Calculated properties

1. FeBi$_2$O$_6$ (Pnnm): SCAN+rVV10 density of states within about 0.4 eV of the Fermi level 0.283 states/eV per atom, spin polarisation near the Fermi level -2.55 %, largest spin moment on one atom 2.072 μB
2. Lu$_2$Br$_5$ (P2$_1$/m): HSE06+D3(BJ) (remark: doubtful: the average over energy may be far from the value at the Fermi level itself, and can even change the other way) density of states within about 0.4 eV of the Fermi level 0.343 states/eV per atom
3. Fe5CoMn6 (Immm): r2SCAN meta-GGA density of states within about 0.4 eV of the Fermi level 0.720 states/eV per atom, spin polarisation near the Fermi level -57.18 %, largest spin moment on one atom 3.717 μB
4. UIrSi (Pnma), (001) plane strained biaxially by +1.5%, remaining dimensions unchanged: r2SCAN meta-GGA density of states within about 0.4 eV of the Fermi level 0.989 states/eV per atom, spin polarisation near the Fermi level 31.27 %, largest spin moment on one atom 1.933 μB
5. TaAs (Cmcm): r2SCAN+SOC density of states within about 0.4 eV of the Fermi level 0.448 states/eV per atom
6. BaAlAsPO8 (P3m1), +5.4% shear strain between [1-100] and [0001]: HSE06 hybrid DFT density of states within about 0.4 eV of the Fermi level 0.387 states/eV per atom, energy relative to the unstrained cell 1.506 meV/atom, shear stress 1.029 GPa
7. MnCr$_3$Pt$_{12}$ (Im-3m): DFT-LDA density of states within about 0.4 eV of the Fermi level 1.109 states/eV per atom, spin polarisation near the Fermi level 57.08 %, largest spin moment on one atom 3.644 μB
8. HfZr$_3$Co$_4$Ni$_4$In$_4$ (P-43m): r2SCAN meta-GGA density of states within about 0.4 eV of the Fermi level 0.287 states/eV per atom, spin polarisation near the Fermi level 37.43 %, largest spin moment on one atom 1.590 μB
9. Fe$_2$CoMn$_3$ (P2/m), (010) plane strained biaxially by -1.5%, remaining dimensions unchanged: r2SCAN meta-GGA (remark: doubtful) density of states within about 0.4 eV of the Fermi level 1.072 states/eV per atom, largest spin moment on one atom 2.362 μB
10. In$_5$MnPt$_6$ (Immm): r2SCAN+rVV10 density of states within about 0.4 eV of the Fermi level 0.362 states/eV per atom, spin polarisation near the Fermi level -3.42 %, largest spin moment on one atom 4.273 μB
11. CoAl$_6$Ge$_2$ (P-62c): LAK density of states within about 0.4 eV of the Fermi level 0.412 states/eV per atom
12. PbTa$_6$C$_3$Ge$_4$ (R3m): DFT (PBEsol) density of states within about 0.4 eV of the Fermi level 0.708 states/eV per atom
13. VPtAl (P63/mmc), spins ferromagnetic: DFT-LDA density of states within about 0.4 eV of the Fermi level 1.042 states/eV per atom
14. Ti3IrCo2 (P-3m1): r2SCAN meta-GGA density of states within about 0.4 eV of the Fermi level 0.571 states/eV per atom, spin polarisation near the Fermi level 59.30 %, largest spin moment on one atom 1.529 μB
15. AuCu5 (P21/m), on the lattice of AuZn5: DFT (PBEsol) density of states within about 0.4 eV of the Fermi level 0.336 states/eV per atom
16. La4PdPt3Si4 (C2), +2% biaxial strain in the (001) plane: DFT (PBEsol) density of states within about 0.4 eV of the Fermi level 0.677 states/eV per atom, energy relative to the unstrained cell 8.669 meV/atom, mean in-plane stress, positive in tension 3.167 GPa
17. Mg4NiPtS8 (C2/m), +1.6% uniaxial strain along [100]: DFT (PBEsol) (remark: doubtful: the average over energy may be far from the value at the Fermi level itself, and can even change the other way) density of states within about 0.4 eV of the Fermi level 0.346 states/eV per atom
18. GdScCu$_4$ (Pmma): HSE12s density of states within about 0.4 eV of the Fermi level 0.541 states/eV per atom, spin polarisation near the Fermi level 6.48 %, largest spin moment on one atom 7.203 μB
19. Ca3Ni7SiGe (R-3m), R-3m order with 0% unlike pairs: HSE06 hybrid DFT density of states within about 0.4 eV of the Fermi level 0.361 states/eV per atom
20. Ge$_2$Si$_3$C$_2$ (R3m): N12 density of states within about 0.4 eV of the Fermi level 0.132 states/eV per atom
21. SrPd$_4$O$_8$ (R-3m): r2SCAN meta-GGA (remark: doubtful: the average over energy may be far from the value at the Fermi level itself, and can even change the other way) density of states within about 0.4 eV of the Fermi level 0.789 states/eV per atom
22. Ta$_3$W$_2$Ru (Cmmm): r2SCAN meta-GGA density of states within about 0.4 eV of the Fermi level 0.456 states/eV per atom
23. Ni4V2Ge5 (Ibam): r2SCAN+rVV10 density of states within about 0.4 eV of the Fermi level 0.638 states/eV per atom
24. SnSi$_7$C$_3$Ge$_5$ (R3m), strained +2.25% in shear between [1-100] and [11-20]: GFN1-xTB (tight binding) density of states within about 0.4 eV of the Fermi level 0.112 states/eV per atom